{"compound": "a Σ3(112) grain boundary in W with C in hole 1", "method": "r2SCAN (our DFT code, relaxing)", "grain boundary segregation energy per defect [eV]": -1.78, "grain boundary excess volume [Å]": 0.445, "grain boundary specific resistivity [fΩ m²]": 1.696}
{"compound": "S-doped Ru (202̄1) GB (interstitial site 1)", "method": "LDA (VASP, on a learned potential's structure)", "grain boundary segregation energy per defect [eV]": -1.01, "interfacial energy of the grain boundary [J m-2]": 0.447}
{"compound": "reaction of H₂FSi-OSiF₃ with two HF molecules", "method": "OrbMol (a learned potential, on PBE0 structures)", "E_a [eV]": 0.169, "net energy change on reaction [eV]": -0.202}
{"compound": "O2 on Ti(0001), with oxygen at 3/8 ML, away from the pair", "method": "the mean of r2SCAN and BEEF-vdW", "ΔE‡(O₂ dissociation) [eV]": 0.00, "dissociative adsorption energy of O₂ [eV]": -11.2, "work function before O₂ adsorption [eV]": 4.47}
{"compound": "wide model 7 of the a-Ti₀.₅₀Si₀.₅₀/Si interface with In_Si in plane 1 (site 1, 4 Si in the first shell)", "method": "a tunnelling model on r2SCAN (VASP, unrelaxed, spin orbit: False)", "log₁₀(ρ_c in Ω·cm²)": -9.02}
{"compound": "S for Si in plane 3 (site 1, with 4 Si as neighbours) at a contact of amorphous Ti0.50Si0.50 on Si, wide sample 7", "method": "HSE06 + spin-orbit coupling", "E_seg relative to the bulk [eV]": -1.96, "ΔΦ_Bn [eV]": -0.235}
{"compound": "(101̄3) grain boundary in Ru with a vacancy at the tight site", "method": "PET-MAD (a learned potential, grain ang: 16, relaxed ang: 12)", "grain boundary segregation energy per defect [eV]": -0.327, "interfacial energy of the grain boundary [J m-2]": 2.01, "grain boundary excess volume [Å]": 0.512}
{"compound": "oxygen adlayer on a Cu(111) slab strained by +5%", "method": "HSE06 (VASP)", "adsorption energy E_ads of O at 1/4 monolayer [eV]": -1.21, "ΔE_ads(O, 1/4 → 1/2 ML) [eV]": -0.178, "differential E_ad of O (θ from 1/2 to 1 ML) [eV]": 1.39, "ΔWF at 1/4 ML coverage [eV]": 1.03}
{"compound": "formation of H₃Si–Ga(CH₃)–PH₂ from Ga(CH₃) and H₃Si–PH₂ by insertion", "method": "CCSD(T) (PySCF, basis: jun-cc-pV(T+d)Z, threshold: 0.0001)", "complex binding energy [kJ mol⁻¹]": 10.67, "net energy change from reactants to products [kJ mol⁻¹]": -96.17}
{"compound": "a Σ7(123) grain boundary in Mo, second form, with C in hole 1", "method": "PET-MAD (a learned potential)", "grain boundary segregation energy per defect [eV]": -1.59, "grain boundary excess volume [Å]": 0.344}
{"compound": "B-on-Si defect in atomic layer 4 (site 1, next to 4 Si atoms) of the Si/amorphous Ti₀.₅₀Si₀.₅₀ junction, sample 23", "method": "r2SCAN", "excess volume introduced by the dopant [Å3]": -11.2, "post-dopant-removal residual energy [eV]": 0.00032, "absolute residual ΔV after dopant removal [Å3]": 0.061}
{"compound": "oxygen on Zr(0001), after 30 L of O2 at 400 K", "method": "the mean of r2SCAN and BEEF-vdW", "remark": "a bulk oxide is more stable", "E_ads of the last O atoms [eV]": -4.82, "mean E_ad of atomic oxygen [eV]": -5.74}
{"compound": "As for Ge in the film (site 12, with 7 Ti as neighbours) at a contact of amorphous Ti0.50Ge0.50 on Ge, sample 2", "method": "PET-MAD (a learned potential, unrelaxed)", "E_seg relative to the bulk [eV]": -1.25}
{"compound": "O/Al(1 ML)/Ru(0001)", "method": "r2SCAN (our DFT code, four layers)", "adsorption energy E_ads of O at 1/4 monolayer [eV]": -4.67, "ΔE_ads(O, 1/4 → 1/2 ML) [eV]": -4.63, "differential E_ad of O (θ from 1/2 to 1 ML) [eV]": -4.79, "ΔWF at 1/4 ML coverage [eV]": 0.34}
{"compound": "Σ5(310) rhodium grain boundary with fluorine occupying interstitial position 1", "method": "PET-MAD (a learned potential)", "grain boundary segregation energy per defect [eV]": -1.36, "grain boundary excess volume [Å]": 0.686}
{"compound": "O/Mo(110) after exposure to 30 L of O₂ at 450 K", "method": "kinetic Monte Carlo on r2SCAN (our DFT code)", "coverage of adsorbed oxygen [ML]": 0.46}
{"compound": "O₂ on Co(0001) precovered with 3/4 ML O", "method": "PET-MAD (a learned potential)", "ΔE‡(O₂ dissociation) [eV]": 0.00, "dissociative adsorption energy of O₂ [eV]": -3.12}
{"compound": "K migrating along O-Si⁴⁺-O in a-SiO₂ (model D, around site 14, Si-O-Si angles 115° and 120°)", "method": "PET-MAD (a learned potential)", "ΔE_f referenced to the same atom in the Si crystal [eV]": -7.43, "ΔE of the hop [eV]": 0.977}
{"compound": "P hopping along Si⁰-Si³⁺-O at a Si(111)/SiO2 interface, model A (entry 13: Si-Si 2.34 Å, Si-O-Si 133°) at -7.0% strain with charge -1", "method": "r2SCAN (CP2K, on a learned potential's structure)", "energy of formation relative to the atom in the silicon crystal and an identically charged host [eV]": 1.08, "ΔE of the hop [eV]": 2.97}
{"compound": "O/Pd(1 ML)/Ir(111)", "method": "BEEF-vdW (VASP, free layers: 2, layers: 4)", "adsorption energy E_ads of O at 1/4 monolayer [eV]": -0.964, "ΔE_ads(O, 1/4 → 1/2 ML) [eV]": -0.115, "ΔWF at 1/4 ML coverage [eV]": 0.93, "ν(O–surface) at 1/4 ML coverage [cm^-1]": 442}
{"compound": "Σ3(111) iridium boundary with H inserted in cavity 1 and its roomy-site atom replaced by O", "method": "PET-MAD (a learned potential)", "grain boundary segregation energy per defect [eV]": -1.01, "interfacial energy of the grain boundary [J m-2]": -4.96, "grain boundary excess volume [Å]": 2.71}
{"compound": "oxygen adlayer on a Hf(0001) slab strained by +2%", "method": "HSE06 (our DFT code)", "adsorption energy E_ads of O at 1/4 monolayer [eV]": -6.45, "ΔE_ads(O, 1/4 → 1/2 ML) [eV]": -6.28, "differential E_ad of O (θ from 1/2 to 1 ML) [eV]": -5.54}
{"compound": "C jump for entry 7 (2.42 Å Si–Si bond, 128° Si–O–Si bridge) of the model G Si(110)–SiO₂ interface at -6.0% applied strain, following Sn (in place of Si⁰), Si³⁺ and O in that order", "method": "PET-MAD (a learned potential)", "ΔE_f referenced to the same atom in the Si crystal [eV]": -0.545, "ΔE of the hop [eV]": 3.23}
{"compound": "atomic oxygen on the Pt–Pt–Pd(111) surface strained by +4%", "method": "r2SCAN (VASP, free layers: 2, k points: 12, layers: 4, spin orbit: False)", "adsorption energy E_ads of O at 1/4 monolayer [eV]": -1.61, "ΔE_ads(O, 1/4 → 1/2 ML) [eV]": -1.08, "ΔWF at 1/4 ML coverage [eV]": 0.15, "ν(O–surface) at 1/4 ML coverage [cm^-1]": 414}